Calculations on C$_{14}$H$_{17}$N$_{3}$O$_{5}$ (P$\bar{1}$) with r2SCAN+rVV10 yield a ⟨q$_{Bader}$⟩(C) of 0.47 e, a ⟨q$_{Bader}$⟩(H) of 0.22 e, a ⟨q$_{Bader}$⟩(O) of -1.24 e and a ⟨q$_{Bader}$⟩(N) of -1.34 e.
Calculations on TaNb$_{2}$Ru$_{5}$ (Pbam) with DFT (r2SCAN) yield a V$_{zz}$ at the Ta nucleus of 12.9 ×10²¹ V/m², an asymmetry parameter η of the Ta EFG tensor of 0.40, a Ta quadrupolar coupling constant C$_{Q}$ (absolute value) of 986 MHz, a highest Ta NQR frequency of 208 MHz, a V$_{zz}$ at the Nb nucleus of -1.64 ×10²¹ V/m² and an asymmetry parameter η of the Nb EFG tensor of 0.68.